Computed values

DD-PBE0 on HSE06 geometries gives Zr on Hf's site next to interstitial O in HfO2 (space group Pca21) (charge +1, spin 1/2, about C1 symmetry, nucleus: O with 2 Hf at 2.04 to 2.15 Å and 1 Zr at 2.18 Å, 2.44 Å from the atom with the most spin) (remark: this charge is never the stable one; the electron may be partly the host's own) a ¹⁷O isotropic hyperfine coupling constant of -4.87 MHz, a ¹⁷O dipolar hyperfine coupling T (A∥ = a_iso + 2T) of -8.07 MHz, a ¹⁷O NQCC of 1.33 MHz and a net spin within the atom's Voronoi cell of 0.046 electrons. r²SCAN on HSE06 geometries gives a zinc–vacancy defect pair (Zn_Al–V_O) in alpha-Al2O3 (charge 0, spin 1/2, about C1 symmetry, nucleus: O with 3 Al at 1.80 to 1.94 Å and 1 Zn at 2.17 Å, 2.17 Å from the atom with the most spin) (remark: in a test radical the isotropic part was over 25% off the all-electron value) a ¹⁷O isotropic hyperfine coupling constant of -25.3 MHz and a ¹⁷O dipolar hyperfine coupling T (A∥ = a_iso + 2T) of -5.57 MHz. r²SCAN on HSE06 geometries gives a strontium–vacancy defect pair (Sr_Zr–V_O) in monoclinic ZrO2 (charge -1, spin 1/2, on the O site with 3 Zr at a mean 2.09 Å, about C1 symmetry, nucleus: O with 4 Zr at 2.17 to 2.33 Å, 2.18 Å from the atom with the most spin) (remark: in a test radical the isotropic part was over 25% off the all-electron value) a ¹⁷O isotropic hyperfine coupling constant of -15.1 MHz and a ¹⁷O dipolar hyperfine coupling T (A∥ = a_iso + 2T) of -4.94 MHz.